| compound | space group | system | functional | result |
|---|---|---|---|---|
| BaMg3La2 | P4/mmm | -4.5% [110] uniaxial strain | DFT (PBEsol) | D(E) averaged from about 0.2 eV below to about 0.2 eV above E_F 0.935 states/eV per atom; E_strain 9.457 meV atom⁻¹; uniaxial normal stress (compression negative) -2.035 GPa |
| CaSc2SnO6 | R3 | - | SevenNet-0 (machine-learned potential) | C44 61.55 GPa; ν_VRH 0.314; isotropic aggregate V_P 7.095 km s⁻¹; aggregate shear-wave velocity V_S 3.694 km s⁻¹; Debye temperature Θ_D from the average sound velocity 526.0 K |